Calculated properties

TiNb2B6 (P6/mmm) was studied in r2SCAN, where its cell volume per atom equals 9.0 Å^3/atom.
Within r2SCAN, the (101) surface plane of YPtAl (Pnma, #62) is found to have a WF of 3.09 eV.